PBEsol predicts that CuAuSn (space group F-43m, no. 216) has a lowest optical phonon at the zone centre (negative if imaginary) of 115.5 cm⁻¹. MACE-MPA-0 (machine-learned potential) gives Sc₂IrCu (space group Fm-3m, no. 225) (+2.4% biaxial strain in the (110) plane) a lowest optical phonon at the zone centre (negative if imaginary) of 58.31 cm⁻¹.